| Compound | System | Functional | Remark | Quadrupole coupling constant C_Q of ¹¹⁵In [MHz] |
|---|---|---|---|---|
| a-InGaZnO$_{4}$ (cooling rate 270 K/ps) | In atom (bonded to 5 O; to 6 O without the defect; 2.62 Å from the defect) at an O vacancy (charge +2; the missing O was bonded to 1 In, 1 Ga and 1 Zn; nearest metals In at 2.6 Å, Zn at 2.7 Å, Zn at 2.8 Å, Ga at 2.9 Å and In at 3.1 Å) | LAK on r²SCAN geometries | such values missed their lab check, which had only other elements; a learned potential made the glass; includes a lasting rearrangement of the glass | 297 |